DFT results

MgZn2Se3 (space group Cc) was studied in r²SCAN, harmonic, where its largest phonon wavenumber at the r2SCAN level equals 316 1/cm, its min. cell-doubling phonon freq. (r2SCAN, imaginary as negative) equals 43 1/cm and its r2SCAN upper-to-lower edge frequency ratio of the lowest phonon band gap (1 if no gap) equals 1.226.